When the Fe–Si complex (Fe_{Ga}–Si_{Ga}) in monoclinic Ga2O3 (in its lowest form at each charge) is calculated with DFT (r2SCAN) (remark: the pair may not be bound; the supercell may bias an open shell's anisotropy; not checked against measurements), the lowest principal value of the elastic dipole (positive if it expands the crystal) (charge +2, Fermi level at the valence band top) is -8.1 eV, the middle principal value of the elastic dipole (positive if it expands the crystal) (charge +2, Fermi level at the valence band top) is -7.2 eV and the highest principal value of the elastic dipole (positive if it expands the crystal) (charge +2, Fermi level at the valence band top) is -2.2 eV.